Computed values

Hf segregant at the Ti-terminated Ru(0001)/TiN(111) coincidence interface, one solute per 1.01 nm² of interface, lattice-matched at 16:13 surface cells with a 13.9° twist, mismatch strain of 0.3% and 0.3% taken up by TiN
functional: DFT-PBEsol
remark: the same calculation in r2SCAN missed its lab check; an idealized interface, with no sites tried inside the TiN; the conductor would break within itself first
effect of solute on work of separation, per solute atom, Rice-Wang (positive = cohesion-enhancing, negative = embrittling), TiN-side fracture surface carrying the solute: 2.12 eV

a-HfO2 with OH coverage of 6.7 nm⁻², N atom (in C6H19AlN3; bonded to 2 C and Al, and to Hf of the surface) of reacted Al(NMe2)3 (turned into C6H19AlN3 (with H from the slab, on Hf and O)), coverage 0.84 × 10¹⁴ cm⁻²
functional: HSE06 ΔSCF on r2SCAN+rVV10 geometries
remark: not checked against measurements; one small patch, and a learned potential made the glass; other products may be lower
N 1s BE shift referenced to N with 2 C and one Al as bonded neighbours in Al(NMe2)3 vapour: 0.25 eV

gas-phase ligand exchange ScCp2Cl + Zn(C2H5)2 → Sc(C2H5)Cp2 + Zn(C2H5)Cl
functional: ωB97X-D3(BJ)
bond length r(Sc–Cl) (reactant 1, reacting bond): 2.37 Å
Mayer bond order (MBO) of the reactive Sc–Cl bond in the first reactant: 1.00
Hirshfeld charge of Sc in the first reactant: 0.44 e
R_Zn–C (reacting bond in reactant 2): 1.96 Å
Mayer bond order in reactant 2 of the Zn–C bond involved in the reaction: 0.97
Zn Hirshfeld charge (reactant 2): 0.48 e

aluminium nitride, Ir-on-Al substitution, charge +1, spin 1/2, about C1 symmetry, nucleus: Al with 4 N at 1.88 to 1.92 Å, 3.23 Å from the atom with the most spin
functional: PBEsol on HSE06 geometries
remark: the isotropic part lacks core polarization
isotropic hyperfine parameter a for ²⁷Al: 12.9 MHz
axial part b of the aluminum-27 hyperfine interaction (A∥ = A_iso + 2b): 1.05 MHz

monoclinic-phase HfO2(001) capacitor with Ti3AlC(001) electrodes, Al atom (bonded to 1 O at 1.92 Å, 1 C at 2.05 Å and 4 Ti at 2.76 to 3.00 Å; bonded to the added C; in the electrode's outer plane) at interstitial C (0.5 Å outside the electrode's outer plane) in a stack
functional: PBEsol ΔSCF on r2SCAN geometries
remark: atoms' shifts narrowly missed their lab check; one small model of the interface; the stack's own moments are left out; the frozen core made Al's shifts 12% off in test molecules
Al 2p BE shift vs. the same atom without the defect: 0.20 eV
Al 2p initial-state shift referenced to the same atom without the defect: 0.06 eV
Al 2p ΔBE, final-state part (with defect minus without, same atom): 0.14 eV

hexagonal La2O3 (P-3m1), Co on La's site, charge -2, spin 1, about C1 symmetry, nucleus: O with 1 Co at 1.91 Å and 3 La at 2.39 to 2.43 Å, 1.91 Å from the atom with the most spin, mean of 2 alike
functional: r2SCAN on HSE06 geometries
CQ(¹⁷O): -2.31 MHz
Voronoi atomic spin population ρ: 0.030 electrons

Co(tmeda)Cl2 adsorbed on Si-terminated CoSi2(111) precovered with 6.1 I per nm², 1.49 nm² cell, tmeda: tetramethylethylenediamine
functional: optB88-vdW//rev-vdW-DF2
remark: the same calculation in rev-vdW-DF2 missed its lab check on clean surfaces; an adsorbed state may be short-lived
surface binding energy of the adsorbate, Eb (negative if bound): -0.56 eV

C on O's site with added H near the interface of amorphous SiO2 on amorphous InGaZnO4, 1.2 Å into the amorphous SiO2 from interface 1
functional: DFT (r2SCAN)
remark: one site in one model; includes a wider rearrangement of the stack; an unsure charge correction; not checked against measurements
H binding energy relative to interstitial H 4.1 Å into a-SiO2, positive if bound, EF at the CBM of a-InGaZnO4: 0.73 eV